Mg<sub>3</sub>Au<sub>2</sub>InGe<sub>3</sub> (Cm, No. 8); r2SCAN (remark: doubtful: it includes the strain energy of another functional's geometry); enthalpy of formation -0.21 eV/atom
SnHg3Se4 (I-42m); HSE06; enthalpy of formation -0.24 eV/atom
ScSb<sub>3</sub>Se<sub>4</sub>Te<sub>2</sub> (Cm, No. 8); PET-OMat-S+D3(BJ) (machine-learned potential); enthalpy of formation -0.58 eV/atom
MgZr<sub>2</sub>Ir<sub>3</sub> (P4/mmm, No. 123); rMS-RPBEl (remark: doubtful: it includes the strain energy of another functional's geometry); enthalpy of formation -0.72 eV/atom
Sn<sub>3</sub>PbSe<sub>2</sub>Te<sub>2</sub> (Fmm2, No. 42); PBEsol; enthalpy of formation -0.35 eV/atom
HgAlGaSe<sub>2</sub> (C2/m, No. 12); PET-MAD-S 1.6 (machine-learned potential); enthalpy of formation -0.59 eV/atom
Cs2Rb2Cd4SbAs3 (I4mm); PBEsol; enthalpy of formation -0.40 eV/atom
PtGeTe (P213); PBEsol; enthalpy of formation -0.49 eV/atom